Simulation summary

* amorphous oxide with a metal composition of In:Ga:Zn = 3:1:2, In atom (bonded to 5 O and 1 H; to 6 O without the defect; 2.00 Å from the defect) at an O vacancy holding one H (charge -1; as H on metal; the missing O was bonded to 3 In; nearest metals In at 1.5 Å, In at 2.2 Å, Ga at 2.5 Å, In at 2.7 Å and In at 3.5 Å): DFT (r2SCAN) (remark: such values missed their lab check, which had only other elements; a learned potential made the glass; it may ionize in a larger cell; metals trap two of the electrons, and in HSE06 such forms are almost never as stable as charge +1; includes a lasting rearrangement of the glass) C_Q (e²qQ/h) of ¹¹⁵In 143 MHz, quadrupolar asymmetry parameter ηQ 0.79
* a-SiO2 slab with 4.1 surface OH per nm², H2 adsorbed on a full inhibitor layer of hexamethyldisilazane (bound by SiMe3(NHSiMe3) + H* → SiC3H9* + SiC3H11N; 2.8 per nm²), 1.45 nm² cell: transition-state theory on HSE06-D3(BJ)//r2SCAN+rVV10 (remark: r2SCAN+rVV10 missed its lab check on layers' densities and losses; one patch of a glass that a learned potential made; the slab has a lower form) log10[k_des,mol (s⁻¹)] at 150 °C 11.7, log10[k_des,mol (s⁻¹)] at 250 °C 11.7, log10[k_des,mol (s⁻¹)] at 350 °C 11.6, log10[k_des,mol (s⁻¹)] at 450 °C 11.5